compound, symmetry, case, theory, remark, "formation enthalpy change ΔH_f of the defect (q = +1, E_F = E_VBM) at -1.5% hydrostatic volumetric strain [meV]", "formation enthalpy change ΔH_f of the defect (q = +1, E_F = E_VBM) at +1.5% hydrostatic volumetric strain [meV]", "strain-induced shift in formation energy under -2% in-plane biaxial strain on (001), q = +1, E_F = E_VBM [meV]", "strain-induced shift in formation energy under +2% in-plane biaxial strain on (001), q = +1, E_F = E_VBM [meV]", "formation energy relative to the unstrained crystal at -1% strain under [100] uniaxial stress, charge +1, Fermi energy at the valence band edge [meV]", "formation energy relative to the unstrained crystal at +1% strain under [100] uniaxial stress, charge +1, Fermi energy at the valence band edge [meV]"
monoclinic ZrO2, P21/c, "pair made of N substituting for O and C substituting for O, lowest-energy configuration for each charge state", HSE, not checked against measurements, 26, -41, -128, 65, 7, -11